DFT results

Cr$_3$Pd (Pm$\bar{3}$n, no. 223) by SOGGA -> mean atomic volume 12.0 A^3/atom
ZrTi2SnSe8 (C2/m), neutral Sn-on-Ti antisite, 36-atom cell by r2SCAN-L -> N(E) within ~0.4 eV of E$_F$ 0.243 states/eV per atom
beta-NTa$_2$, Co-for-Ta substitution (Co$_{Ta}$), sublattice concentration 1/18 by HSE06 hybrid DFT -> substitution energy 2.10 eV
Ti5Zn4Al (P4/mmm) by HISS -> N(E) within ~0.2 eV of E$_F$ 0.349 states/eV per atom, spin polarisation in the vicinity of the Fermi level 17.98 %
In4TeS3 (Pm) by HSE06 hybrid DFT -> formation energy per atom -0.54 eV/atom
InN$_6$Sc$_4$Y (Pm, no. 6), neutral Sc monovacancy (V$_{Sc}$) (site 4 of 4), 24-site supercell by r2SCAN meta-GGA (remark: doubtful: the moment doesn't fit the electron count, so bands are partly filled on this k-mesh) -> total magnetization of the cell 2.725 μB, maximum site-projected spin moment 0.531 μB
RhTi$_2$ (I4/mmm, no. 139) by optB86b-vdW (remark: doubtful: it includes the strain energy of another functional's geometry) -> formation energy per atom -0.63 eV/atom
AlCa$_3$Na$_3$P$_4$ (P6$_3$mc, no. 186), Se-for-P substitution (Se$_{P}$) (4-fold site), sublattice concentration 1/16 by r2SCAN meta-GGA -> substitution energy -0.19 eV
Ni$_8$P$_2$Sc (C2/m, no. 12), (001) face, thickness t = 6.7 Å by vdW-DF-cx (remark: doubtful: it includes the strain energy of another functional's geometry) -> surface energy per unit area 2.47 J m-2
Al$_4$As$_4$SeZn (R3m, no. 160), (11$\bar{2}$0) face, thickness t = 8.0 Å by sX-LDA -> calculated bandgap energy 1.71 eV
RbLiZnO2 (C2/m) by r2SCAN meta-GGA -> electron effective mass m* 0.36 m_0
GeMg$_2$O$_4$ (Pbam, no. 55), (010) face, thickness t = 13.5 Å by DFT-LDA -> EA 3.29 eV
TiPtCu4 (F-43m), Hf substituting for Ti, 1 in 4 by r2SCAN+SOC -> N(E) within ~0.4 eV of E$_F$ 0.453 states/eV per atom
Ga$_7$InPSb$_7$ (Cm, no. 8), neutral Sb monovacancy (V$_{Sb}$) (site 1 of 7), 32 atoms per supercell, pure elements as reference by r2SCAN+D3(BJ) (remark: doubtful: it includes the strain energy of another functional's geometry) -> formation energy E$_f$ 2.79 eV
CaCuTe$_3$Y (P2$_1$/m, no. 11) by BLYP -> directional harmonic mean hole mass ⟨1/m$_h$*⟩⁻¹ 0.470 m_0
rock-salt ZnO (Fm-3m) by HSE06 hybrid DFT -> calculated largest eigenvalue gap in the neighborhood of the Fermi level 2.712 eV, calculated electronic gap between occupied and empty levels 2.712 eV [experimental value: ZnO (wurtzite, P63mc): band gap 3.2 eV]
A15 SbV$_3$ by HSE06 hybrid DFT -> N(E) within ~0.4 eV of E$_F$ 0.356 states/eV per atom
Se$_3$Sn$_2$ (Pnma, no. 62), (001) face, thickness t = 14.3 Å by MS1 -> VBM depth below vacuum 5.21 eV
RuTa$_8$ (I4/mmm, no. 139) by r2SCAN meta-GGA -> formation energy per atom -0.14 eV/atom
Ba$_2$HfO$_4$ (I4/mmm, no. 139), (001) face, thickness t = 20.0 Å by HSE06@PBE (remark: doubtful: the cell, or its vacuum, may be too small for this result) -> EA 0.82 eV
Co3Pt4Ni (I4/mmm) by MACE-MPA-0 (machine-learned potential) -> C$_{44}$ 128.2 GPa, Poisson's ratio (Voigt–Reuss–Hill average) 0.308, speed of sound (longitudinal, polycrystalline) 4.864 km/s, isotropic aggregate V$_S$ 2.559 km/s, Debye characteristic temperature from elastic data 357.6 K
CuNiV2O7 (Cc) by DFT (PBEsol) -> bulk modulus 90 GPa
PtSbSr (P$\bar{6}$m2, no. 187), (11$\bar{2}$0) face, thickness t = 9.0 Å by r2SCAN meta-GGA -> average nearest-neighbor distance ⟨d$_{NN}$⟩ 2.788 angstrom, vertical distance between the film's topmost and bottommost nuclei 7.413 angstrom, min. internuclear distance 2.562 angstrom
NiRhSb$_2$Sr (P4/nmm, no. 129), (100) face, thickness t = 4.5 Å by r2SCAN meta-GGA -> surface energy per unit area 0.79 J m-2